Simulation summary

Crystal  Functional  Energy relative to the initial configuration [eV]
configuration 459513 of the (+1 Mg, +1 O) defect with charge +2 in m-HfO2  Ours   (PBEsol)  0.48
Si: the Si(001) surface with 2 As and 4 H added, structure c9eaf5  r2SCAN  -2.77
SiC: 4H-SiC with 3 C and 1 H added, and 1 Si removed, in charge state +1, structure a1c6fc  r2SCAN  -11.51
SiO2: α-quartz with 1 B, 1 Na and 1 H added, and 1 O removed, in charge state +2, structure 5c766a  r2SCAN  -4.13